Computed values

Within r²SCAN linear response, Monte Carlo, tetragonal potassium manganese chloride (K2MnCl5) [P4/mmm, No. 123] is found to have a Néel temperature from linear-response theory of 85 K.
rhombohedral barium titanium rhenium oxide (Ba2TiReO6) [R-3m, No. 166] (transition: Néel) was studied in r²SCAN linear response, Monte Carlo, where its Néel temperature from linear-response theory equals 379 K.
Within r²SCAN linear response, Monte Carlo, tetragonal potassium cobalt iron oxide (K5Co2Fe3O10) [I-42d, No. 122] is found to have a Néel temperature from linear-response theory of 887 K.
monoclinic ordered Cs0.5Rb0.5FeTe2 [Cm, No. 8] was studied in r²SCAN linear response, Monte Carlo, where its Néel temperature from linear-response theory equals 229 K.